Computed values

Within r2SCAN+rVV10, Si0.5Ge0.5(100) p(2×2) buckled-dimer surface with 0.8 O atoms nm⁻² adsorbed on the initially clean surface (1.23 nm² cell) (remark: a rebuilt layer, which a real surface needn't reach; from a provisional projection; one random arrangement of the alloy) is found to have a mean ICOHP of the intact back bonds to Ge, Si before the modification (surface Si bonded to 1 O of the added atoms) of -5.11 eV and a mean ICOHP of the intact back bonds to Ge, Si after the modification (surface Si bonded to 1 O of the added atoms) of -5.47 eV.